We ran B3LYP-D4/C-PCM with 12 explicit outer waters on [Zn(C₃H₁₀N₂)(H₂O)₄]²⁺ dissolved in water (octahedral, singlet, ligand bound by 2 amine N; ligand, in any protonation state: 1,3-diaminopropane) and found that its mean zinc–amine nitrogen bond length is 2.120 Å, its mean Zn–O(water) bond distance is 2.202 Å, its hydrogen-bond number N_HB (donor: solute, acceptor: outer waters) is 10 and its number of solute–outer water hydrogen bonds with the solute as acceptor is 3.